prereaction complex for the ligand exchange MoO₂I₂(g) + BH₃(g) → MoH(O)₂I(g) + BH₂I(g), S = 0 by ωB97X-D3(BJ) => ΔS with respect to the free reactants at 298 K and 1 bar -146.9 J/(mol K), r_Mo–B (extra reactant–reactant bond) 2.39 Å, MBO(Mo–B) for the additional bond between reactants 1 and 2 0.27, r_O–B (extra reactant–reactant bond) 1.46 Å, MBO(O–B) for the additional bond between reactants 1 and 2 0.87, Hirshfeld partial charge summed over the first reactant's atoms 0.10 e
C (space group Fd-3m), intrinsic stacking fault on (111), under 2% compressive biaxial strain in the plane, repeated every 47 Å by HSE06 on r²SCAN geometries (remark: not checked against measurements) => computed bandgap of the fault-free crystal 5.346 eV
gaseous SiCpMe⁻, doublet, rearranged, anion of: (cyclopentadienyl)(methyl)silicon by ωB97X-D3(BJ) => Hirshfeld partial charge on silicon -0.23 e, unpaired spin population on silicon from Hirshfeld analysis 0.78
gas-phase reaction Ru(C2H4)(CO)4 → Ru(C2H4)(CO)3 + CO by ωB97M-V//PBE0-D3(BJ) (remark: this method missed its lab check) => bond dissociation enthalpy at 298 K 138.5 kJ/mol, ΔrG (298 K, 1 bar) 91 kJ/mol, ΔrG (500 K, 1 bar) 57 kJ/mol, ΔrG (700 K, 1 bar) 24 kJ/mol